Computed values

Q: What does DFT (r2SCAN) give for an O atom (bonded to 3 In and 1 Zn; 3.89 Å from the defect) at interstitial H (charge +1; as a hydroxyl; nearest metals Zn at 2.5 Å, Zn at 2.5 Å, In at 2.6 Å, Zn at 2.7 Å and In at 2.7 Å) in amorphous In-Ga-Zn oxide (In:Ga:Zn = 1:1:4) (remark: not checked against measurements; a learned potential made the glass; includes a lasting rearrangement of the glass; without the cell's charged background, about 0.2 eV higher per unit of positive charge; with the core hole its sign may differ)?
A: The initial-state contribution to the O 1s binding energy shift from the average over O atoms in the defect-free film is -0.28 eV and the initial-state ΔBE(O 1s) vs. the same atom without the defect is 0.03 eV.

Task: estimate the HSE06 ΔSCF on r2SCAN+rVV10 geometries result for an Al atom (bonded to 3 Br, and to O of the surface) of intact adsorbed AlBr3 on hydroxylated α-cristobalite SiO2(101) (single silanols, 4.9 OH/nm²) (coverage 0.61 per nm²) (remark: its lab check passed, but had no case like this; its calibration, in a metal, may not carry over).
Answer: Al 2p3/2 core-level binding energy (CLBE, from the surface's pre-adsorption vacuum level, aligned to one measured peak) 80.91 eV

Task: estimate the r2SCAN+rVV10 result for polar o-HfO2 co-doped on the cation sublattice with La (12.5%) and W (6.25%) (stress-free, one quasi-random Hf26La4W2O64 cell, single domain, axis 1 the long one and 3 along the polarization as counted from fluorite) (remark: not checked against measurements).
Answer: elastic tensor component C11 288 GPa, elastic tensor component C22 345 GPa, elastic tensor component C33 346 GPa, elastic tensor component C23 128 GPa, elastic tensor component C13 94 GPa and elastic tensor component C12 122 GPa

Q: What does r2SCAN+rVV10 give for pyridine adsorbed on hydroxylated monoclinic HfO2(001), with 7.6 bridging OH per nm² (coverage 0.95 per nm², intact) (remark: not checked against measurements)?
A: The adsorption energy E_ads (negative = exothermic) is -1.13 eV.

Task: estimate the transition-state theory on optB88-vdW//r2SCAN+rVV10 result for the reaction RuO4 → RuO3* + O* at a full inhibitor layer of CF3COOH (bound by CF3COOH → C2O2F3* + ½ H2; 5.6 per nm²) on bare TiN(100) surface (1.78 nm² cell, gas at 10 Pa) (remark: not checked against measurements; from a constrained structure, not a true saddle; other bonds change too; the inhibitors move aside, over an unknown barrier; the top may be a constrained point on the way into the layer; with estimated vibrations).
Answer: log10 kr (reverse reaction, kr in s⁻¹) at 250 °C -0.9

Q: What does PBEsol on rescaled r2SCAN geometries give for a freestanding 0.73-nm-thick (111)-oriented thin film of Mo [Im-3m, no. 229] (8 atomic layers, with 5.8 N atoms/nm² adsorbed in an ordered layer on the top face) (remark: not checked against measurements)?
A: The [E(slab + n N) − E(slab) − (n/2) E(N2)]/n without ZPE is -1.90 eV.

Q: What does r2SCAN+rVV10 give for Pt on V(100) in pseudomorphic registry?
A: The film strain from lattice mismatch, own FCC (100) reference (+ = tensile, − = compressive) is 7.2 % and the pseudomorphic biaxial strain against a bcc (100) layer at unchanged atomic volume (positive if stretched) is -4.5 %.

Task: estimate the ωB97M-V/C-PCM//B3LYP-D4 result for the aqueous cleavage of the Ge-Si bond of GeH2(OH)-SiH3 (a cluster model of SiGe) by HF (3 further explicit waters, etchant at 1 mol/L, direct path with no adduct) (remark: this method missed its lab check).
Answer: Gibbs energy change ΔG for forming the prereaction complex from the separated reactants at 25 °C 18.2 kJ/mol, transition-state free energy at 25 °C for germanium–fluorine bond formation, germanium–silicon bond cleavage and 4 hydrogen transfers, referenced to infinitely separated reactants 159.6 kJ/mol and Gibbs energy ΔG of the post-reactive complex relative to the reactants at infinite separation (25 °C) -12.3 kJ/mol

Task: estimate the DFT (r2SCAN) result for Ni [Fm-3m, no. 225] (in shear on (001) along [100], other stresses relaxed).
Answer: Cauchy shear stress τ under 1.4% shear deformation 2.08 GPa, Cauchy shear stress τ under 3.5% shear deformation 5.05 GPa, Cauchy shear stress τ under 7% shear deformation 9.12 GPa, Cauchy shear stress τ under 10.5% shear deformation 11.5 GPa, Cauchy shear stress τ under 12.2% shear deformation 11.9 GPa and Cauchy shear stress τ under 14% shear deformation 11.8 GPa

Task: estimate the DFT (r2SCAN) result for interstitial O2 in a-InGaZnO with In:Ga:Zn = 5:1:3 (charge -1, as a superoxide ion, with O bonded to Zn at 2.10 Å, In at 2.28 Å, and O bonded to Zn at 2.21 Å, Zn at 2.26 Å) (remark: a learned potential made the glass).
Answer: length of the O-O bond 1.327 angstrom, maximum harmonic wavenumber ν̃_max of the defect atoms, host held fixed 1161 cm-1 and mean Bader charge on those oxygen atoms -0.41 e

Task: estimate the DFT (r2SCAN) result for the V_Al–O complex in TiAl [P4/mmm, no. 123] (O next to 1 Al and 4 Ti, one Ti atom moved from its own site to a site of Al) (remark: run without spin, though r2SCAN would give the crystal moments; rough, from a coarse k-mesh).
Answer: relaxation volume 0.1 Å^3

Task: estimate the DFT (r2SCAN) result for NiAl(110) (CsCl structure type) covered by a thin melt-quenched SiO2 overlayer (layer of 39 atoms per nm², mean of 2 samples, 93 Å² surface cell) (remark: a learned potential made the layer).
Answer: mean Al-O bond length between added atoms and substrate 1.85 angstrom, mean Ni-O bond length between added atoms and substrate 2.10 angstrom and mean Ni-Si bond length between added atoms and substrate 2.52 angstrom

Task: estimate the HSE06-D3//r2SCAN+rVV10 result for Y(MeCp)3 adsorbed on hydroxylated α-Al2O3(0001), with 15.3 bridging OH per nm² (coverage 0.73 per nm², intact) (remark: not checked against measurements).
Answer: adsorption energy E_ads (negative = exothermic) -1.10 eV

Task: estimate the RPBE//rev-vdW-DF2 result for BC/Ir(111) (remark: the same calculation in rev-vdW-DF2 missed its lab check).
Answer: formation energy referenced to gas-phase BH3, CH4 and H2 0.86 eV

Task: estimate the scalar-relativistic ωB97M-V result for an isolated system of one neutral copper atom and one neutral zirconium atom (lowest electronic state found, classical scattering by the repulsive part of the potential, by centre-of-mass energy) (remark: not checked against measurements).
Answer: MTCS at 100 eV 3.84 Å², MTCS at 300 eV 2.42 Å², MTCS at 1000 eV 1.38 Å² and MTCS at 3000 eV 0.734 Å²

Task: estimate the DFT (r2SCAN) result for C15 ZrMo2 [Fd-3m, no. 227] (remark: not checked against measurements).
Answer: ballistic-limit conductance per cross-sectional area, current crossing the (001) plane 0.621 ×10¹⁵ S/m², ballistic-limit conductance per cross-sectional area, current crossing the (110) plane 0.627 ×10¹⁵ S/m², ballistic-limit conductance per cross-sectional area, current crossing the (111) plane 0.610 ×10¹⁵ S/m² and mean ballistic G/A, averaged over all planes 0.624 ×10¹⁵ S/m²

Q: What does DFT (PBEsol) give for oxygen atoms inserted at random interstitial positions in Ti [P63/mmc, no. 194] (12.0 per 100 lattice sites)?
A: The density ρ is 4.82 g/cc and the volumetric strain with respect to the ideal crystal with an equal number of sites (error bar of at least 0.5 percentage points) is 2.5 %.

Q: What does HISS give for substitutional Cl on the O site in amorphous In-Zn-O (In:Zn = 1:5) (at an O site originally bonded to Zn at 1.94 Å, Zn at 1.94 Å, Zn at 2.03 Å, Zn at 2.14 Å) (remark: a learned potential made the glass; not checked against measurements; one site in one model; includes a lasting rearrangement of the glass)?
A: The E_CBM - E(+1/-1) is -0.95 eV.

Task: estimate the DFT (r2SCAN) result for F on O's site in amorphous Ga-Zn oxide (Ga:Zn = 1:1) (at an O site originally bonded to Ga at 1.88 Å, Ga at 1.88 Å, Ga at 1.97 Å) (remark: a learned potential made the glass; not checked against measurements; one site in one model).
Answer: reaction energy for filling the oxygen vacancy with ½F2 (charge state 0 → +1, Fermi level at the CBM, negative if favorable) -4.16 eV and reaction energy for filling the oxygen vacancy with ½F2 (charge state +2 → +1, Fermi level at the CBM, negative if favorable) -4.72 eV

Task: estimate the r2SCAN+rVV10//rev-vdW-DF2 result for the reaction MoCl4* + Si* → MoCl3* + SiCl* on Si-terminated Mo3Si(110) (remark: this method puts whole depositions too far uphill).
Answer: ΔE_rxn (species adsorbed separately) -0.39 eV

Q: What does HSE06 on r2SCAN geometries give for the 36 In atoms in amorphous InGaZnO_x (In/Ga/Zn molar ratio 3/1/2) (defect-free, quenched sample 3) (remark: such values missed their lab check, which had only other elements; a learned potential made the glass)?
A: The mean absolute C_Q(¹¹⁵In) (all sites) is 207 MHz, the magnitude of the ¹¹⁵In quadrupole coupling constant C_Q averaged over the 17 atoms with 5 O nearest neighbors is 221 MHz and the magnitude of the ¹¹⁵In quadrupole coupling constant C_Q averaged over the 18 atoms with 6 O nearest neighbors is 199 MHz.

Task: estimate the ωB97M-V//ωB97X-D3(BJ) result for gaseous RhCp(N2) (name: (cyclopentadienyl)(dinitrogen)rhodium).
Answer: rhodium 4d content of the orbital containing the added electron in the relaxed negative ion 61 %, carbon 2p content of the orbital containing the added electron in the relaxed negative ion 24 %, nitrogen 2p content of the orbital containing the added electron in the relaxed negative ion 13 % and r_rms (added-electron orbital, anion at its optimized geometry) 1.9 angstrom

Q: What does rev-vdW-DF2 give for SiH2 adsorbed on bare W(110) (coverage 0.88 per nm², intact) (remark: the same calculation in r2SCAN+rVV10 missed its lab check; at best metastable, as a reacted form is lower in r2SCAN+rVV10)?
A: The adsorption energy E_ads (negative = exothermic) is -4.51 eV.

Task: estimate the r2SCAN+rVV10//rev-vdW-DF2 result for the reaction AlH(Cp)* → Al(Cp)* + H* on Al/Sc-terminated Al3Sc(111) (remark: the same calculation in rev-vdW-DF2 missed its lab check).
Answer: Ea from the adsorbed reactant 0.26 eV

Task: estimate the HSE06 on r2SCAN geometries result for Si (Fd-3m) with As on 3.12% of the Si sites (1.5×10²¹ cm⁻³) (periodic array of neutral dopants, at the undoped r2SCAN lattice, no spin-orbit coupling) (remark: not checked against measurements).
Answer: penetration of the Fermi level into the conduction band 0.360 eV

Q: What does ωB97X-D3(BJ) give for gaseous PH2Br (name: bromophosphine)?
A: The vibrational zero-point energy is 0.505 eV.

Q: What does PBEsol ΔSCF on HSE06 geometries give for an O atom (bonded to 1 H at 0.99 Å, 1 Zn at 1.94 Å and 2 In at 2.15 to 2.35 Å; bonded to the added H; 4.8 Å into the amorphous InGaZnO4 from the interface) at Mg on Ga's site with added H (charge 0; 4.3 Å into the amorphous InGaZnO4 from the interface) in a stack of a-SiO2-coated a-InGaZnO4 (model structure 2) (remark: atoms' shifts narrowly missed their lab check; one small model of the interface)?
A: The O 1s chemical shift from the average binding energy in the bulk-like region of the amorphous InGaZnO4 in the absence of the defect is 1.65 eV, the O 1s binding energy shift due to initial-state effects, relative to the line averaged over the interior of the amorphous InGaZnO4 before the defect is introduced is 1.17 eV and the O 1s CLS, screening part (ref. mean line inside defect-free a-InGaZnO4) is 0.48 eV.

Q: What does ωB97X-D3(BJ) give for the gas-phase reaction HfF4 + HI → HfF3I + HF?
A: The Δ‡S at 298 K and 1 bar (singlet PES, referenced to separated reactants) is -130.3 J/(mol K) and the vibrational zero-point component of Δ‡H on the singlet PES referenced to the separated reactants is -0.1 kJ/mol.

Task: estimate the ωB97M-V/SMD//B3LYP-D4 with 12 explicit outer waters result for the aqueous equilibrium [CaCl(H2O)6]⁺ ⇌ [CaCl(OH)(H2O)4] + H2O + H⁺ (remark: this method missed its lab check; the method's mean absolute error on like measurements is 1.6 log units; a species may have a lower form).
Answer: dissociation constant (pKa, 25 °C) 12.3 and ΔrG° at 25 °C 70.4 kJ/mol

Q: What does DFT (r2SCAN) give for mode I cleavage on (110) in PbS [Fm-3m, no. 225] (cut between atomic planes 2.11 Å apart, with Pb and S outermost on both sides) (remark: not checked against measurements)?
A: The sum of the unrelaxed surface energies of the two cleavage faces (γ1 + γ2) is 1.263 J/m2, the theoretical cohesive strength for rigid-block separation is 7.48 GPa, the opening δ at σ_max is 0.64 angstrom and the rigid separation energy per cut bond is 0.50 eV.

Q: What does r2SCAN+rVV10 give for a Pt atom (in C8H12Pt; bonded to 3 C, and to Al and 2 Ru of the surface) of reacted Pt(MeCp)Me3 (split into C8H12Pt (on Al and Ru), CH3 (on Al and Ru) and H (on Ru)) on bare RuAl(110) surface (coverage 1.00 per nm²) (remark: other products may be lower)?
A: The shortest Pt-C bond distance is 1.98 angstrom, the longest Pt–C bond length is 2.13 angstrom, the Pt(adsorbate)-Al(surface) bond distance is 2.51 angstrom, the shortest Pt–Ru bond length to the surface is 2.68 angstrom, the longest Pt–Ru(surf) bond length is 2.74 angstrom and the vertical position with respect to the top non-H surface atom prior to adsorption is 2.2 angstrom.

Q: What does r2SCAN + T-matrix and Boltzmann transport give for a Be dopant on a C site in beta-SiC (charge +4, Be relaxed off the site, like an interstitial beside a vacancy, no free-carrier scattering, 1e20 defects/cm³) (remark: this method missed its lab check on dopants that give free carriers; the defect's scattering is probably a little low)?
A: The mean phonon-defect scattering rate at 2 THz (force-constant perturbation only) is 0.31 ns⁻¹, the mean phonon-defect scattering rate at 3 THz (force-constant perturbation only) is 2.0 ns⁻¹, the mean phonon-defect scattering rate at 4 THz (force-constant perturbation only) is 9.5 ns⁻¹, the mean phonon-defect scattering rate at 6 THz (force-constant perturbation only) is 250 ns⁻¹, the mean phonon-defect scattering rate at 8 THz (force-constant perturbation only) is 160 ns⁻¹ and the mean phonon-defect scattering rate at 12 THz (force-constant perturbation only) is 150 ns⁻¹.